{"compound": "hexagonal ditantalum nitride", "space_group": "P-31m, No. 162", "system": "sulfur incorporated on the nitrogen sublattice (S_N) (site 2 of 2), 1 out of 9", "method": "PBEsol", "substitution energy [eV]": 3.1}
{"compound": "α-Ta2C", "space_group": "P-3m1", "system": "La substituting for Ta, 1 in 18", "method": "MS0", "remark": "doubtful: it includes the strain energy of another functional's geometry", "substitution energy [eV]": 4.5}
{"compound": "Ru6Al5P", "space_group": "C2/m", "system": "Ga substituting for Al (site 2 of 3), 1 in 10", "method": "MS-PBEl", "remark": "doubtful: it includes the strain energy of another functional's geometry", "substitution energy [eV]": 0.8}
{"compound": "kesterite copper zinc germanium sulfide", "space_group": "I-4, No. 82", "system": "lead incorporated on the zinc sublattice (Pb_Zn), 1 out of 5", "method": "r2SCAN-L", "remark": "doubtful: it includes the strain energy of another functional's geometry", "substitution energy [eV]": 1.7}
{"compound": "alpha-lead dioxide", "space_group": "Pbcn, No. 60", "system": "selenium incorporated on the lead sublattice (Se_Pb), 1 out of 8", "method": "PBEsol", "substitution energy [eV]": 1.1}
{"compound": "Mg2Cd2S3Te", "space_group": "R3m", "system": "As substituting for Te, 1 in 4", "method": "PBEsol", "substitution energy [eV]": 1.4}
{"compound": "Pd4GeSi3", "space_group": "Pm, No. 6", "system": "tin incorporated on the silicon sublattice (Sn_Si) (site 3 of 3), 1 out of 12", "method": "PET-OMat-S (machine-learned potential)", "substitution energy [eV]": 0.2}
{"compound": "cubic zinc nitride", "system": "arsenic incorporated on the nitrogen sublattice (As_N) (site 2 of 2), 1 out of 16", "method": "r2SCAN+D3(BJ)-ATM", "substitution energy [eV]": 1.1}
{"compound": "RbNaPtAs2", "space_group": "Cmcm, No. 63", "system": "silicon incorporated on the arsenic sublattice (Si_As), 1 out of 16", "method": "optB88-vdW", "remark": "doubtful: it includes the strain energy of another functional's geometry", "substitution energy [eV]": 0.5}
{"compound": "Hf8Si", "space_group": "I4/mmm", "system": "Zr substituting for Hf (next to 10 Hf and 2 Si), 1 in 24", "method": "PBEsol", "substitution energy [eV]": -0.1}
{"compound": "Pt2In3", "space_group": "P-3m1", "system": "Au substituting for Pt, 1 in 18", "method": "vdW-DF3-opt1", "remark": "doubtful: it includes the strain energy of another functional's geometry", "substitution energy [eV]": 0.8}
{"compound": "Ba5Ta4O15", "space_group": "P-3m1", "system": "P substituting for O (site 1 of 3), 1 in 15", "method": "r2SCAN+D3(BJ)", "substitution energy [eV]": 7.3}
{"compound": "MgTiRh4Zn2", "space_group": "P4/mmm, No. 123", "system": "gallium incorporated on the zinc sublattice (Ga_Zn) (site 1 of 2), 1 out of 8", "method": "HSE06", "substitution energy [eV]": -1.3}
{"compound": "Nb2AsP", "space_group": "C2, No. 5", "system": "zirconium incorporated on the niobium sublattice (Zr_Nb) (site 3 of 5), 1 out of 16", "method": "r2SCAN+D3(BJ)-ATM", "remark": "doubtful", "substitution energy [eV]": -0.3}
{"compound": "Mg5Ni", "space_group": "P-62m", "system": "Sn substituting for Mg (next to 10 Mg and 2 Ni), 1 in 30", "method": "r²SCAN", "remark": "doubtful", "substitution energy [eV]": -0.6}
{"compound": "Sc3RuCo2Sn3", "space_group": "P-62m, No. 189", "system": "bismuth incorporated on the tin sublattice (Bi_Sn), 1 out of 9", "method": "HSE06", "remark": "doubtful: it includes the strain energy of another functional's geometry", "substitution energy [eV]": -1.2}
{"compound": "Zr3AlC", "space_group": "Cmcm", "system": "Hf substituting for Zr (15-fold site), 1 in 18", "method": "r2SCAN+SOC", "remark": "doubtful: it includes the strain energy of another functional's geometry", "substitution energy [eV]": 0.0}
{"compound": "Ag4InBi", "space_group": "F-43m, No. 216", "system": "cadmium incorporated on the indium sublattice (Cd_In), 1 out of 4", "method": "PBEsol", "remark": "doubtful", "substitution energy [eV]": 0.2}
{"compound": "PdAuNiSn2", "space_group": "P3m1", "system": "Pb substituting for Sn (next to 3 Ni and 3 Pd), 1 in 12", "method": "AM05", "remark": "doubtful: it includes the strain energy of another functional's geometry", "substitution energy [eV]": 0.9}
{"compound": "InSb2Se3", "space_group": "P-3m1, No. 164", "system": "lead incorporated on the antimony sublattice (Pb_Sb) (3-fold site), 1 out of 12", "method": "LDA", "remark": "doubtful: it includes the strain energy of another functional's geometry", "substitution energy [eV]": 0.3}
{"compound": "alpha-NbPd3", "system": "tin incorporated on the palladium sublattice (Sn_Pd) (site 1 of 2), 1 out of 27", "method": "PBEsol", "substitution energy [eV]": 0.1}
{"compound": "Y5Al3C4", "space_group": "P4/mbm, No. 127", "system": "phosphorus incorporated on the carbon sublattice (P_C) (next to 1 Al), 1 out of 16", "method": "PET-MAD-S 1.6 (machine-learned potential)", "substitution energy [eV]": -0.6}
{"compound": "NbV4B6", "space_group": "Cmmm, No. 65", "system": "molybdenum incorporated on the vanadium sublattice (Mo_V) (site 2 of 2), 1 out of 16", "method": "HSE06", "remark": "doubtful: it includes the strain energy of another functional's geometry", "substitution energy [eV]": 0.8}
{"compound": "Sr6S5Se", "space_group": "C2/m", "system": "Sc substituting for Sr (site 1 of 2), 1 in 24", "method": "AM05", "remark": "doubtful: it includes the strain energy of another functional's geometry", "substitution energy [eV]": 1.6}